Computed values

Q: What does r2SCAN give for neutral hafnium on the rhodium site (HfRh) in Hf2Ti3Rh (space group R-3m) (24-atom supercell)?
A: The mean density of states in a window of roughly ±0.4 eV centred on EF is 1.149 states/eV per atom.

Task: estimate the PBEsol result for a neutral interstitial oxygen atom (O_i) in Mo6PtAl (space group P-4m2) (32-atom supercell).
Answer: mean density of states in a window of roughly ±0.4 eV centred on EF 0.650 states/eV per atom

Q: What does r2SCAN give for neutral cobalt on the aluminum site (CoAl) in ScCoPdAl (space group F-43m) (32-atom supercell)?
A: The mean density of states in a window of roughly ±0.4 eV centred on EF is 0.370 states/eV per atom, the electron spin polarization in an energy window around EF is 28.38 %, the total magnetic moment per cell is 9.999 μB and the highest spin magnetic moment among all atomic sites is 2.086 μB.

Task: estimate the mBEEF result for a neutral Pt vacancy in BaPtAl6 (space group P4/mmm) (32-atom cell).
Answer: mean density of states in a window of roughly ±0.4 eV centred on EF 0.290 states/eV per atom

Task: estimate the PBEsol result for a substitutional nickel impurity at the iridium site (NiIr) in Y2IrRh (space group Fm-3m) (1 of 8 replaced).
Answer: mean density of states in a window of roughly ±0.4 eV centred on EF 0.428 states/eV per atom

Q: What does HSE06 give for a neutral interstitial carbon atom (C_i) in MnFeHfSi2 (space group I-4m2) (25-atom supercell)?
A: The mean density of states in a window of roughly ±0.4 eV centred on EF is 0.251 states/eV per atom, the electron spin polarization in an energy window around EF is -7.61 %, the total magnetic moment per cell is 27.19 μB and the highest spin magnetic moment among all atomic sites is 3.341 μB.

Task: estimate the HSE06 result for LaSi (lanthanum monosilicide) (space group Cmcm).
Answer: mean density of states in a window of roughly ±0.4 eV centred on EF 0.560 states/eV per atom, Hill shear modulus 50.12 GPa, polycrystalline Young's modulus (Hill) 121.4 GPa, polycrystalline Poisson's ratio ν (Hill average) 0.211, longitudinal sound velocity vl (polycrystalline) 5.019 km s⁻¹ and aggregate shear-wave velocity VS 3.038 km s⁻¹

Task: estimate the PBEsol result for WO2 (space group P21/c).
Answer: mean density of states in a window of roughly ±0.4 eV centred on EF 0.217 states/eV per atom

Task: estimate the LDA result for a substitutional cadmium impurity at the tin site (CdSn) in ZrAgZnSn (space group Pmmm) (1 of 8 replaced).
Answer: mean density of states in a window of roughly ±0.4 eV centred on EF 0.415 states/eV per atom

Q: What does OFR2 give for a substitutional hafnium impurity at the molybdenum site (HfMo) in A15 trimolybdenum silicide (space group Pm-3n) (4.17% Hf-doped)?
A: The mean density of states in a window of roughly ±0.4 eV centred on EF is 0.470 states/eV per atom.

Q: What does LDA give for a substitutional chlorine impurity at the oxygen site (Cl_O) (site 2 of 2) in V3MoO6 (space group R3) (1 of 24 replaced) (remark: doubtful)?
A: The mean density of states in a window of roughly ±0.4 eV centred on EF is 0.624 states/eV per atom, the electron spin polarization in an energy window around EF is 50.51 %, the total magnetic moment per cell is 13.05 μB and the highest spin magnetic moment among all atomic sites is 1.413 μB.

Q: What does r2SCAN give for a substitutional iridium impurity at the cobalt site (IrCo) in ZrTaCo4 (space group F-43m) (1 of 16 replaced)?
A: The mean density of states in a window of roughly ±0.4 eV centred on EF is 1.035 states/eV per atom, the electron spin polarization in an energy window around EF is -0.37 %, the total magnetic moment per cell is 19.77 μB and the highest spin magnetic moment among all atomic sites is 1.507 μB.